First-principles data

solid In2(C2H6NO)2(Et)4 (C2H6NO has SMILES NCC[O-]), molecular solid, P21/c, 2 f.u. per primitive cell, assumed isostructural with the aluminum analogue by rev-vdW-DF2 → average In–O bond length 2.230 angstrom, average In–C bond length 2.197 angstrom, average In–N bond length 2.509 angstrom, min. intermol. C-H dist. 2.50 angstrom, shortest intermolecular d(H···H) 2.12 angstrom, min. intermol. N-H dist. 2.84 angstrom